Relaxed structures from a DFT study of the ligand transfer F* + Si(CH3)3(NMe2) → NMe2* + SiF(CH3)3, which hands NMe2 to the added Al atom (originally bonded to 5 F) on α-AlF3(01-12) with one added AlF3 unit

They can include metastable forms and reference structures, such as a clean host or a free molecule. Learned potentials proposed many of the starting structures, and made any amorphous part.

A slab (Al49C5F147H15NSi), relaxed in r2SCAN+rVV10 with the first 56 atoms held:
218
Lattice="13.872 0 0 0.5614 13.8607 0 0 0 30" pbc="T T F"
F 6.68 0.451 6
F 13.616 0.451 6.001
F 3.353 3.916 6
F 10.285 3.914 6.001
F 6.958 7.379 6.001
F 13.898 7.383 6
F 3.633 10.847 6
F 10.57 10.849 6
F 1.965 0.369 7.363
F 8.901 0.369 7.363
F 3.991 1.794 7.396
F 10.927 1.794 7.397
F 5.574 3.834 7.363
F 12.509 3.834 7.362
F 0.663 5.26 7.395
F 7.6 5.259 7.396
F 2.246 7.3 7.363
F 9.181 7.299 7.362
F 4.272 8.725 7.396
F 11.207 8.725 7.395
F 5.854 10.765 7.363
F 12.791 10.765 7.363
F 0.944 12.19 7.396
F 7.88 12.19 7.396
Al 0.153 0.141 7.579
Al 7.089 0.141 7.579
Al 3.762 3.606 7.579
Al 10.697 3.606 7.58
Al 0.434 7.072 7.579
Al 7.37 7.071 7.579
Al 4.042 10.536 7.579
Al 10.978 10.537 7.579
Al 3.605 0.18 7.966
Al 10.541 0.18 7.967
Al 0.277 3.646 7.966
Al 7.214 3.645 7.967
Al 3.886 7.111 7.966
Al 10.822 7.111 7.965
Al 0.559 10.576 7.966
Al 7.494 10.576 7.966
F 6.93 1.913 8.076
F 13.866 1.913 8.076
F 2.002 3.298 8.083
F 8.938 3.297 8.086
F 3.603 5.378 8.076
F 10.539 5.378 8.075
F 5.611 6.763 8.085
F 12.546 6.763 8.082
F 7.211 8.843 8.075
F 14.147 8.843 8.077
F 2.283 10.227 8.084
F 9.219 10.228 8.083
F 3.883 12.308 8.076
F 10.819 12.308 8.077
F 5.891 13.693 8.084
F 12.827 13.693 8.084
F 11.08 3.34 9.419
F 0.812 6.803 9.418
F 7.75 6.808 9.422
F 4.422 10.258 9.418
F 11.355 10.271 9.423
F 8.032 13.73 9.417
F 4.124 3.353 9.454
F 1.07 13.752 9.46
F 3.282 0.613 9.603
F 10.247 0.61 9.617
F 6.901 4.074 9.612
F 13.851 4.058 9.619
F 3.574 7.524 9.618
F 10.504 7.541 9.612
F 7.182 10.999 9.615
F 14.116 11 9.615
F 4.564 12.398 10.838
F 5.46 0.59 10.861
F 0.665 2.008 10.935
F 7.612 2.012 10.873
F 2.135 4.057 10.93
F 9.069 4.074 10.855
F 4.274 5.474 10.928
F 11.21 5.49 10.875
F 5.737 7.529 10.872
F 12.669 7.536 10.871
F 0.946 8.945 10.867
F 7.885 8.95 10.883
F 2.411 10.987 10.881
F 9.347 10.998 10.882
F 11.495 12.416 10.881
F 12.4 0.605 10.96
Al 7.21 0.277 11.131
Al 10.814 3.748 11.133
Al 0.551 7.207 11.132
Al 7.487 7.207 11.137
Al 4.163 10.667 11.13
Al 11.1 10.677 11.138
Al 0.28 0.27 11.219
Al 3.887 3.732 11.208
Al 3.744 0.265 11.309
Al 7.359 3.746 11.341
Al 10.958 7.216 11.346
Al 0.695 10.669 11.346
Al 7.633 10.677 11.349
Al 10.675 0.287 11.352
Al 0.413 3.745 11.355
Al 4.024 7.206 11.355
F 3.502 2.011 11.623
F 10.416 2.052 11.612
F 5.619 3.399 11.607
F 12.524 3.43 11.604
F 7.104 5.511 11.611
F 14.028 5.514 11.602
F 2.266 6.894 11.614
F 9.205 6.892 11.612
F 3.775 8.976 11.612
F 10.706 8.98 11.614
F 12.812 10.346 11.612
F 5.88 10.351 11.614
F 7.38 12.438 11.61
F 14.316 12.419 11.632
F 2.572 13.783 11.605
F 9.483 13.813 11.598
F 6.903 0.726 12.872
F 10.51 4.224 12.87
F 7.182 7.682 12.873
F 14.107 7.679 12.866
F 10.8 11.144 12.88
F 3.865 11.154 12.871
F 0.063 0.674 12.984
F 7.801 3.48 13.043
F 3.628 4.144 12.955
F 4.704 13.773 13.02
F 11.009 0.008 13.072
F 0.763 3.496 13.069
F 11.343 6.946 13.068
F 4.428 6.966 13.068
F 1.076 10.364 13.065
F 8.024 10.419 13.074
F 4.287 2.061 14.287
F 5.775 4.134 14.306
F 11.185 2.16 14.41
F 0.943 5.618 14.396
F 7.902 5.629 14.403
F 2.401 7.59 14.402
F 9.335 7.596 14.433
F 4.583 9.083 14.408
F 11.484 9.082 14.403
F 6.014 11.068 14.416
F 1.228 12.485 14.379
F 8.17 12.552 14.435
Al 7.306 0.429 14.53
F 2.166 0.626 14.492
F 9.04 0.664 14.456
Al 10.907 3.898 14.518
F 12.646 4.131 14.47
Al 0.661 7.346 14.507
Al 7.591 7.358 14.52
Al 4.28 10.811 14.512
Al 11.197 10.817 14.528
F 12.942 11.033 14.486
Al 0.396 0.363 14.73
Al 4.052 3.837 14.682
Al 3.907 0.371 14.771
Al 10.799 0.41 14.891
Al 0.565 3.864 14.885
Al 7.483 3.884 14.871
Al 4.165 7.323 14.901
Al 11.102 7.339 14.906
Al 0.858 10.776 14.89
Al 7.777 10.802 14.913
F 12.549 0.056 15.033
F 2.333 3.508 15.035
F 5.666 0.058 15.058
F 0.2 2.096 15.1
F 7.144 2.087 15.06
F 9.285 3.567 15.101
F 10.767 5.547 15.129
F 3.841 5.558 15.095
F 5.974 7.023 15.106
F 12.901 7.022 15.085
F 0.528 8.985 15.129
F 7.452 9.007 15.124
F 2.665 10.472 15.08
F 9.571 10.48 15.105
F 11.035 12.46 15.139
F 4.143 12.473 15.166
F 4.469 3.391 16.395
F 0.675 0.043 16.538
F 10.564 0.817 16.498
F 3.748 0.899 16.48
F 0.349 4.309 16.486
F 7.189 4.278 16.464
F 3.874 7.772 16.48
F 10.837 7.763 16.495
F 0.651 11.143 16.507
F 7.473 11.209 16.499
F 6.168 1.354 17.471
Al 4.674 2.057 17.524
H 12.355 12.931 17.628
H 12.403 1.971 17.739
H 0.169 2.62 17.949
Si 0.068 0.133 18.166
H 2.432 3.714 18.249
C 13.337 1.866 18.298
H 13.443 11.768 18.426
C 13.118 12.804 18.396
H 2.539 12.604 18.804
H 2.38 0.471 18.962
N 3.908 2.436 19.057
C 2.158 13.582 19.107
C 2.805 3.364 19.215
H 13.108 2.078 19.346
H 12.643 13.061 19.349
H 1.962 2.896 19.744
H 3.103 4.248 19.795
H 5.257 1.282 20.185
H 1.934 13.53 20.176
C 4.412 1.958 20.33
H 3.637 1.415 20.89
H 4.751 2.789 20.963

A slab (Al49C5F147H15NSi), relaxed in r2SCAN+rVV10 with the first 56 atoms held:
218
Lattice="13.872 0 0 0.5614 13.8607 0 0 0 30" pbc="T T F"
F 6.68 0.451 6
F 13.616 0.451 6.001
F 3.353 3.916 6
F 10.285 3.914 6.001
F 6.958 7.379 6.001
F 13.898 7.383 6
F 3.633 10.847 6
F 10.57 10.849 6
F 1.965 0.369 7.363
F 8.901 0.369 7.363
F 3.991 1.794 7.396
F 10.927 1.794 7.397
F 5.574 3.834 7.363
F 12.509 3.834 7.362
F 0.663 5.26 7.395
F 7.6 5.259 7.396
F 2.246 7.3 7.363
F 9.181 7.299 7.362
F 4.272 8.725 7.396
F 11.207 8.725 7.395
F 5.854 10.765 7.363
F 12.791 10.765 7.363
F 0.944 12.19 7.396
F 7.88 12.19 7.396
Al 0.153 0.141 7.579
Al 7.089 0.141 7.579
Al 3.762 3.606 7.579
Al 10.697 3.606 7.58
Al 0.434 7.072 7.579
Al 7.37 7.071 7.579
Al 4.042 10.536 7.579
Al 10.978 10.537 7.579
Al 3.605 0.18 7.966
Al 10.541 0.18 7.967
Al 0.277 3.646 7.966
Al 7.214 3.645 7.967
Al 3.886 7.111 7.966
Al 10.822 7.111 7.965
Al 0.559 10.576 7.966
Al 7.494 10.576 7.966
F 6.93 1.913 8.076
F 13.866 1.913 8.076
F 2.002 3.298 8.083
F 8.938 3.297 8.086
F 3.603 5.378 8.076
F 10.539 5.378 8.075
F 5.611 6.763 8.085
F 12.546 6.763 8.082
F 7.211 8.843 8.075
F 14.147 8.843 8.077
F 2.283 10.227 8.084
F 9.219 10.228 8.083
F 3.883 12.308 8.076
F 10.819 12.308 8.077
F 5.891 13.693 8.084
F 12.827 13.693 8.084
F 11.084 3.344 9.42
F 0.812 6.798 9.414
F 7.748 6.808 9.423
F 4.419 10.25 9.416
F 11.351 10.272 9.424
F 8.039 13.732 9.414
F 4.126 3.357 9.459
F 1.063 13.764 9.477
F 3.283 0.619 9.6
F 10.258 0.612 9.62
F 6.902 4.075 9.613
F 13.844 4.064 9.612
F 3.572 7.514 9.621
F 10.498 7.542 9.61
F 7.177 10.999 9.614
F 14.115 10.993 9.616
F 5.467 0.595 10.84
F 4.565 12.391 10.826
F 7.617 2.02 10.871
F 2.138 4.061 10.929
F 9.074 4.083 10.864
F 11.211 5.494 10.874
F 5.732 7.526 10.876
F 12.665 7.535 10.87
F 0.94 8.938 10.869
F 7.878 8.95 10.886
F 2.407 10.979 10.876
F 9.34 10.997 10.878
F 11.495 12.416 10.886
F 12.404 0.611 10.977
F 0.672 2.015 10.954
F 4.273 5.469 10.95
Al 7.214 0.281 11.128
Al 10.818 3.749 11.132
Al 0.549 7.208 11.12
Al 7.482 7.21 11.137
Al 4.157 10.665 11.128
Al 11.095 10.682 11.14
Al 3.89 3.725 11.219
Al 0.283 0.27 11.263
Al 3.751 0.259 11.298
Al 0.415 3.747 11.328
Al 7.361 3.75 11.342
Al 10.949 7.222 11.339
Al 7.627 10.681 11.348
Al 10.683 0.288 11.364
Al 4.02 7.204 11.358
Al 0.691 10.668 11.355
F 3.508 2.008 11.624
F 10.419 2.06 11.616
F 5.621 3.403 11.621
F 12.533 3.437 11.611
F 7.101 5.514 11.611
F 14.027 5.514 11.591
F 2.262 6.888 11.614
F 9.199 6.894 11.613
F 3.772 8.969 11.613
F 10.699 8.981 11.611
F 12.805 10.341 11.61
F 5.874 10.35 11.612
F 7.379 12.442 11.608
F 14.314 12.412 11.638
F 2.584 13.775 11.6
F 9.487 13.817 11.594
F 6.915 0.735 12.865
F 10.544 4.24 12.873
F 14.102 7.64 12.863
F 7.171 7.682 12.878
F 3.851 11.133 12.872
F 10.771 11.139 12.88
F 0.073 0.677 13.011
F 7.807 3.499 13.044
F 3.612 4.128 12.979
F 4.771 13.76 12.984
F 11.008 0.004 13.081
F 0.774 3.561 13.059
F 4.422 6.967 13.079
F 11.317 6.962 13.067
F 1.08 10.331 13.061
F 8.006 10.415 13.074
F 2.212 0.681 14.301
F 4.305 2.072 14.285
F 5.777 4.144 14.324
F 1.239 12.464 14.329
F 11.213 2.177 14.372
F 7.894 5.64 14.405
F 2.382 7.564 14.383
F 5.984 11.044 14.422
F 12.924 11.032 14.389
F 8.152 12.55 14.422
Al 7.318 0.434 14.526
F 9.053 0.65 14.469
Al 10.901 3.889 14.521
Al 0.643 7.374 14.508
Al 7.568 7.364 14.527
F 9.316 7.608 14.463
F 4.538 9.073 14.463
F 11.456 9.091 14.454
Al 4.242 10.813 14.523
Al 11.187 10.841 14.531
F 12.666 4.165 14.603
F 0.923 5.615 14.583
Al 3.894 0.362 14.717
Al 4.069 3.817 14.706
Al 0.469 0.341 14.828
Al 0.578 3.831 14.821
Al 10.845 0.413 14.917
Al 7.488 3.888 14.877
Al 4.145 7.312 14.904
Al 11.073 7.347 14.896
Al 0.824 10.818 14.896
Al 7.756 10.812 14.909
F 5.669 0.074 15.044
F 12.578 0.072 15.04
F 7.157 2.1 15.041
F 12.873 7.023 15.042
F 0.194 2.154 15.085
F 2.314 3.541 15.101
F 9.288 3.564 15.104
F 3.835 5.539 15.105
F 10.753 5.544 15.116
F 5.952 7.029 15.126
F 0.513 8.989 15.128
F 7.434 9.01 15.131
F 2.634 10.481 15.119
F 9.553 10.499 15.103
F 4.126 12.482 15.125
F 11.049 12.468 15.168
F 0.949 0.138 16.421
F 3.734 0.85 16.431
F 4.455 3.348 16.426
F 10.569 0.903 16.488
F 7.207 4.309 16.467
F 3.794 7.684 16.499
F 10.864 7.682 16.522
F 0.483 11.125 16.493
F 7.453 11.214 16.497
F 0.35 4.259 16.61
F 6.22 1.479 17.416
H 0.613 7.384 17.361
Al 4.636 1.933 17.501
H 12.788 6.849 17.55
H 2.888 5.599 17.716
C 13.801 6.755 17.942
Si 0.547 5.031 18.151
H 1.983 1.155 18.408
H 2.788 4.003 18.508
C 2.352 5.005 18.462
H 13.795 7.206 18.941
N 3.802 2.02 19.047
H 13.548 2.909 19.031
H 12.282 4.143 18.975
C 13.337 3.967 19.194
C 2.478 1.497 19.32
H 2.534 5.488 19.428
H 1.842 2.261 19.794
H 2.519 0.647 20.014
H 5.478 2.839 20.026
C 4.466 2.491 20.247
H 13.495 4.179 20.254
H 3.919 3.328 20.708
H 4.544 1.697 21.001
